Lu2YON2 (Immm), (010) surface
functional: GGA-PBE
work function: 2.2 eV

Th$_{2}$VN$_{3}$ (Immm), (001) face
functional: r²SCAN
work function: 1.9 eV

LaPt$_{3}$ (Pm$\bar{3}$m), (111) face
functional: r2SCAN+rVV10
work function: 3.8 eV

CsPd2Pb3 (P-6m2), (0001) surface
functional: r2SCAN+rVV10
work function: 1.7 eV

Nb4CuSiSb2 (I4/mcm), (100) surface
functional: r²SCAN
work function: 4.2 eV

HfZr$_{2}$ (C2/m), (11$\bar{2}$) face
functional: r²SCAN
work function: 3.2 eV

CsCl-type AgCd, (221) face
functional: r²SCAN
work function: 4.1 eV

Pt$_{3}$O$_{4}$ (Pm$\bar{3}$n), (110) face
functional: r2SCAN+rVV10
work function: 6.1 eV